transition-state theory on r²SCAN+rVV10 run on SiO2 (amorphous, densified), one He atom, diffusion bottleneck of a single cell, in an Si8O8 ring, centered 1.93 Å from the closest atom of the guest-free glass, closest contact d(He–O) = 2.23 Å (remark: not checked against measurements; the glass is a bond-switching model; uncertain by an order of magnitude or more; a real film may be far more permeable) finished: common logarithm of that cell's permeation coefficient in mol/(m s Pa) for a dilute gas at 25 °C = -21.6, common logarithm of that cell's permeation coefficient in mol/(m s Pa) for a dilute gas at 200 °C = -18.5, common logarithm of that cell's permeation coefficient in mol/(m s Pa) for a dilute gas at 400 °C = -16.9, common logarithm of that cell's permeation coefficient in mol/(m s Pa) for a dilute gas at 900 °C = -15.2